r2SCAN meta-GGA run on Hf5VN6 in C2/m finished: density of states at the Fermi energy including spin-orbit interaction = 0.34 per eV per atom, E_coh with spin-orbit coupling = 7.07 eV/atom
r²SCAN+U run on MnTeO3 in Pnma finished: Vzz(Mn) = 4.24 ×10²¹ V/m², EFG asymmetry parameter η at the Mn site = 0.32, Mn quadrupolar coupling constant CQ (absolute value) = 33.8 MHz, Mn NQR frequency ν_NQR (highest line) = 9.95 MHz, Vzz(Te) = -43.7 ×10²¹ V/m², EFG asymmetry parameter η at the Te site = 0.19
r²SCAN+rVV10 run on C9H10EuN3O9 in P-1 finished: net magnetization = 0.22 T
HSE06 hybrid DFT run on KH2Cl3 in C2/c finished: calculated smallest valence-to-conduction band separation at the same k-point = 6.80 eV, calculated band gap including spin-orbit coupling = 6.80 eV
r²SCAN+rVV10 run on beta-GaSe in P63/mmc finished: Pugh's ratio B/G = 1.61, longitudinal wave velocity = 3.41 km/s, transverse sound velocity = 1.99 km/s, average elastic wave velocity vm = 2.21 km/s, θ_Debye = 226 K, κ_min = 0.49 W/m-K [expt.: Debye temperature 190 K (hexagonal, at 0 K)]
r²SCAN+rVV10 run on Ra2Ca2Sb2O in I4/mmm finished: Vzz(Ra) = 2.42 ×10²¹ V/m², EFG asymmetry parameter η at the Ra site = 0.00, Vzz(Ca) = -3.15 ×10²¹ V/m², EFG asymmetry parameter η at the Ca site = 0.11, Ca quadrupolar coupling constant CQ (absolute value) = 3.11 MHz, Ca NQR frequency ν_NQR (highest line) = 0.666 MHz
r2SCAN meta-GGA run on KNdPdO3 in C2/m finished: electron effective mass mn* (density of states) = 2.6 mₑ, conduction-band effective DOS at 300 K = 1.1e+20 cm^-3, energy separation to the next conduction band = 0.10 eV, hole eff. mass = 3.0 mₑ, mdh* = 8.8 mₑ, effective valence band density of states (300 K) = 6.5e+20 cm^-3
r2SCAN meta-GGA run on HfCo4Si2 in P42/mnm finished: Co local moment = 1.47 μB
r2SCAN meta-GGA run on Mg2FeCuGa4 in Amm2 finished: net magnetic moment μ = 0.00 μB per atom
r2SCAN meta-GGA run on olivine-type NaYGeO4 finished: elastic constant C44 = 44.6 GPa, elastic constant C55 = 52.1 GPa, elastic constant C66 = 49.8 GPa
r2SCAN meta-GGA run on SrPd5Sn2 in Immm finished: (ρλ)_max (worst transport axis) = 25.3 ×10⁻¹⁶ Ω m²
HSE06 hybrid DFT run on Ca2FeNb2O8 in C2/c finished: calculated smallest valence-to-conduction band separation at the same k-point = 2.90 eV
r²SCAN+rVV10 run on BaSrNi in P21/m finished: crystal density = 3.78 g cm⁻³
r²SCAN+U run on FeO in C2/c finished: net magnetic moment μ = 0.00 μB per atom
r2SCAN meta-GGA run on CaC2-type BaO2 finished: electron effective mass mn* (density of states) = 0.66 mₑ, conduction-band effective DOS at 300 K = 1.4e+19 cm^-3, energy separation to the next conduction band = 1.69 eV, hole eff. mass = 2.9 mₑ, mdh* = 6.2 mₑ, effective valence band density of states (300 K) = 3.9e+20 cm^-3
GW (G0W0@r²SCAN) run on K4GeO4 in P-1 finished: calculated band-gap energy = 5.67 eV
r2SCAN meta-GGA run on HfNiAl in P-62m finished: 5d-projected electron count per Hf site in the occupied bands = 3.1, occupied Hf 5d band centre relative to EF = -2.58 eV, 3d-projected electron count per Ni site in the occupied bands = 8.8, occupied Ni 3d band centre relative to EF = -2.48 eV, 3p-projected electron count per Al site in the occupied bands = 2.5, occupied Al 3p band centre relative to EF = -3.22 eV
r2SCAN meta-GGA run on EuAg in Pnma finished: nearest-neighbour spacing d(Ag–Ag) = 2.88 Å, shortest Eu–Ag distance = 3.25 Å
r2SCAN meta-GGA run on MnRuRh6 in P4/mmm, 99Ru Mössbauer spectrum finished: Ru IS vs. Ru metal = -0.05 mm/s, Ru Mössbauer quadrupole coupling constant e²qQ = 0.09 mm/s, Vzz(Ru) = 1.19 ×10²¹ V/m², EFG asymmetry parameter η at the Ru site = 0.47
r2SCAN meta-GGA run on InSbO4 in P21/c finished: valence-band hole effective mass at an angle of 10° to the reciprocal axis c* = 1.4 mₑ, mh* along b = 1.5 mₑ, mh* (10° from a) = 3.5 mₑ
r²SCAN+rVV10 run on Rb2Te2 in P-62m finished: mean Bader effective charge QB of Rb = 0.78 e, mean Bader effective charge QB of Te = -0.78 e
r2SCAN meta-GGA run on Y3Ag4Ge2Si2 in Immm finished: nearest-neighbour spacing d(Ge–Ge) = 2.60 Å, shortest Ag–Si distance = 2.62 Å, shortest Y–Ge distance = 3.08 Å
r²SCAN+rVV10 shifted to the HSE06 gap run on Ca2TeSe in R-3m finished: calculated absorption threshold measured from the band-gap energy = 0.98 eV, E_onset (direct absorption, α = 10/μm) = 3.63 eV, α_dir(589 nm) = 0.00 per μm, ideal PCE at 0.5 μm absorber thickness (direct transitions only) = 1.5 %
r2SCAN meta-GGA run on CrNi3Pt in C2/m finished: Cr 3d partial density of states at the Fermi level per eV per Cr atom = 0.81, Ni 3d partial density of states at the Fermi level per eV per Ni atom = 1.07, Pt 5d partial density of states at the Fermi level per eV per Pt atom = 0.41